Simulation summary

Q: What does DFT-r2SCAN give for SrEuAu2P2 (Imm2, orthorhombic)?
A: The electronic DOS in a window of about ±0.4 eV centered on the Fermi energy is 1.084 states/eV per atom, the spin polarization near the Fermi level is 91.39 % and the largest single-site spin moment (m_max) is 6.523 Bohr magnetons.

Q: What does DFT-HSE06 give for W4CuAgAl6 (C2/m, monoclinic)?
A: The electronic DOS in a window of about ±0.4 eV centered on the Fermi energy is 0.310 states/eV per atom, the Voigt–Reuss–Hill shear modulus is 60.34 GPa, the Young's modulus E in the Hill approximation is 160.6 GPa, the νH is 0.331, the longitudinal acoustic velocity (polycrystalline average) is 4.921 km s⁻¹ and the polycrystalline shear wave velocity is 2.473 km s⁻¹.

Task: estimate the optPBE-vdW result for Ta3NbRh4In2 (Amm2, orthorhombic).
Answer: electronic DOS in a window of about ±0.4 eV centered on the Fermi energy 0.729 states/eV per atom and mixing enthalpy with respect to I4/mmm Ta2Rh2In and I4/mmm Nb2Rh2In 0.779 meV per atom

Q: What does rev-vdW-DF2 give for MnCo3B2 (Fmm2, orthorhombic)?
A: The electronic DOS in a window of about ±0.4 eV centered on the Fermi energy is 0.879 states/eV per atom, the spin polarization near the Fermi level is -21.97 % and the largest single-site spin moment (m_max) is 2.396 Bohr magnetons.

Q: What does rVV10 give for Ti3Sn2S5Se5 (P3m1, trigonal) (at 6 GPa)?
A: The electronic DOS in a window of about ±0.4 eV centered on the Fermi energy is 0.315 states/eV per atom.

Task: estimate the DFT-PBEsol result for orthorhombic Cu3AsS4 (ε_biax = +1% in the (100) plane).
Answer: electronic DOS in a window of about ±0.4 eV centered on the Fermi energy 0.229 states/eV per atom, energy relative to the unstrained structure 1.695 meV per atom and average in-plane stress (σxx + σyy)/2 (tensile > 0) 1.504 GPa

Q: What does DFT (LDA) give for La4Pt4SbAs3 (Imm2, orthorhombic)?
A: The electronic DOS in a window of about ±0.4 eV centered on the Fermi energy is 0.414 states/eV per atom.

Q: What does AM05 give for Hf3Ti3Mo2WCu3 (Imm2, orthorhombic)?
A: The electronic DOS in a window of about ±0.4 eV centered on the Fermi energy is 0.755 states/eV per atom.

Q: What does revTPSS give for AgSO4 (P-1, triclinic)?
A: The electronic DOS in a window of about ±0.4 eV centered on the Fermi energy is 0.317 states/eV per atom.

Q: What does DFT-r2SCAN give for Nb2RuZn (P4/mmm)?
A: The electronic DOS in a window of about ±0.4 eV centered on the Fermi energy is 0.727 states/eV per atom and the maximum phonon frequency at Γ (simulation cell) is 224.6 cm⁻¹.

Task: estimate the DFT-HSE06 result for FeTe5 (C2/m, monoclinic) (remark: doubtful).
Answer: electronic DOS in a window of about ±0.4 eV centered on the Fermi energy 0.296 states/eV per atom and largest single-site spin moment (m_max) 3.492 Bohr magnetons

Q: What does DFT-r2SCAN give for TiCrSi4C6 (Pmm2, orthorhombic)?
A: The electronic DOS in a window of about ±0.4 eV centered on the Fermi energy is 0.129 states/eV per atom, the spin polarization near the Fermi level is 83.52 % and the largest single-site spin moment (m_max) is 1.809 Bohr magnetons.

Q: What does BEEF-vdW give for Li3EuBi2S6 (C2/m, monoclinic)?
A: The electronic DOS in a window of about ±0.4 eV centered on the Fermi energy is 0.768 states/eV per atom, the spin polarization near the Fermi level is 73.39 % and the largest single-site spin moment (m_max) is 6.316 Bohr magnetons.

Q: What does AM05 give for TaVCu6Zn4 (I4/mmm, tetragonal) (at 5 GPa)?
A: The electronic DOS in a window of about ±0.4 eV centered on the Fermi energy is 0.481 states/eV per atom.

Q: What does PBEsol+SOC give for VNbO4 (Cmm2)?
A: The electronic DOS in a window of about ±0.4 eV centered on the Fermi energy is 0.496 states/eV per atom, the largest single-site spin moment (m_max) is 1.659 Bohr magnetons and the magnitude of the largest atomic orbital magnetic moment is 0.052 Bohr magnetons.

Q: What does DFT (LDA) give for Pd2InF8 (C2/m)?
A: The electronic DOS in a window of about ±0.4 eV centered on the Fermi energy is 0.259 states/eV per atom.

Q: What does optB86b-vdW give for FeCoPt2Ni4 (C222, orthorhombic)?
A: The electronic DOS in a window of about ±0.4 eV centered on the Fermi energy is 1.231 states/eV per atom, the spin polarization near the Fermi level is -47.76 % and the largest single-site spin moment (m_max) is 2.889 Bohr magnetons.

Q: What does r2SCAN+rVV10 give for Zr6AlGa2N3 (C2/m, monoclinic)?
A: The electronic DOS in a window of about ±0.4 eV centered on the Fermi energy is 0.349 states/eV per atom.

Task: estimate the WC result for BaPtSnGe2 (Fmm2) (remark: doubtful: the average over energy may be far from the value at the Fermi level itself, and can even change the other way).
Answer: electronic DOS in a window of about ±0.4 eV centered on the Fermi energy 0.354 states/eV per atom

Task: estimate the DFT-HSE06 result for Ba2Bi3 (C2/m, monoclinic).
Answer: electronic DOS in a window of about ±0.4 eV centered on the Fermi energy 0.345 states/eV per atom

Task: estimate the mBEEF result for MgCdPd3Si (R3m, rhombohedral).
Answer: electronic DOS in a window of about ±0.4 eV centered on the Fermi energy 0.260 states/eV per atom

Task: estimate the DFT-PBEsol result for Zn9Al2Ga (P-1, triclinic).
Answer: electronic DOS in a window of about ±0.4 eV centered on the Fermi energy 0.279 states/eV per atom, maximum phonon frequency at Γ (simulation cell) 285.1 cm⁻¹ and mixing enthalpy with respect to C2/m Zn3Al and C2/m Zn3Ga -0.527 meV per atom

Task: estimate the optB88-vdW result for Pt3Cd2 (C2/m, monoclinic).
Answer: electronic DOS in a window of about ±0.4 eV centered on the Fermi energy 0.584 states/eV per atom

Q: What does DFT-r2SCAN give for Sc3In2Al (P4/mmm, tetragonal)?
A: The electronic DOS in a window of about ±0.4 eV centered on the Fermi energy is 0.774 states/eV per atom.

Task: estimate the mBEEF result for hexagonal NbB2.
Answer: electronic DOS in a window of about ±0.4 eV centered on the Fermi energy 0.330 states/eV per atom

Q: What does AM05 give for WS3 (Pmma, orthorhombic) (remark: doubtful)?
A: The electronic DOS in a window of about ±0.4 eV centered on the Fermi energy is 0.276 states/eV per atom.

Task: estimate the DFT (LDA) result for Ir2CuPtAl4 (C222, orthorhombic).
Answer: electronic DOS in a window of about ±0.4 eV centered on the Fermi energy 0.309 states/eV per atom and mixing enthalpy with respect to Cmme IrCuAl2 and Cmme IrPtAl2 -27.64 meV per atom

Q: What does BLYP give for LaMnSi3 (Fmm2, orthorhombic)?
A: The electronic DOS in a window of about ±0.4 eV centered on the Fermi energy is 0.681 states/eV per atom.

Task: estimate the DFT-r2SCAN result for NbAlW10 (P-1, triclinic).
Answer: electronic DOS in a window of about ±0.4 eV centered on the Fermi energy 0.509 states/eV per atom

Q: What does PBEsol+SOC give for Rh5Co (P4/mmm, tetragonal)?
A: The electronic DOS in a window of about ±0.4 eV centered on the Fermi energy is 1.387 states/eV per atom, the largest single-site spin moment (m_max) is 1.515 Bohr magnetons and the magnitude of the largest atomic orbital magnetic moment is 0.072 Bohr magnetons.

Q: What does DFT-PBEsol give for Ca2In4SiGe3 (Cm)?
A: The electronic DOS in a window of about ±0.4 eV centered on the Fermi energy is 0.175 states/eV per atom, the Voigt–Reuss–Hill shear modulus is 27.10 GPa, the Young's modulus E in the Hill approximation is 69.02 GPa, the maximum phonon frequency at Γ (simulation cell) is 281.8 cm⁻¹, the mixing enthalpy with respect to P-3m1 CaIn2Ge2 and P-3m1 CaIn2Si2 is 0.386 meV per atom and the νH is 0.273.

Task: estimate the DFT-HSE06 result for VCr (C2/c, monoclinic).
Answer: electronic DOS in a window of about ±0.4 eV centered on the Fermi energy 0.552 states/eV per atom